Formula & System & Method & Remark & F 1s binding energy shift relative to F bonded to Si in gas-phase SiF4 [eV] & Initial-state component of the F 1s binding energy shift with respect to F bound to Si in gaseous SiF4 [eV] & F 1s BE shift due to final-state effects, referenced to F bound to Si in SiF4 vapor [eV] \\
\hline
clean m-HfO2(001) & F atom (bonded to Si) of intact adsorbed SiF4, adsorbate coverage of 0.95 per nm² & r2SCAN ΔSCF on r2SCAN+rVV10 geometries & not checked against measurements; the surface is metastable, as it has a lower form; at best metastable, as a reacted form is lower; a bond of the surface opens & -1.76 & -0.41 & -1.35 \\